1. YLuO3 [P63/mmc], (11-20) surface, 7.3 Å film: AM05 IP 4.2 eV